formula; case; theory; remark; (0/-1) thermodynamic transition level below the conduction band edge [eV]; (0/-1) thermodynamic transition level above the valence band edge [eV]
nitrogen incorporated in place of oxygen in an amorphous oxide of In, Ga and Zn in the atomic ratio 3:2:1; fourfold-coordinated O site, originally 1.87 Å from Ga, 2.04 and 2.09 Å from two Zn, 2.10 Å from In; HSE06; "a learned potential made the glass; not checked against measurements, and a related check on crystals missed; a single hole may be bound too weakly; one site in one model"; 1.18; 1.35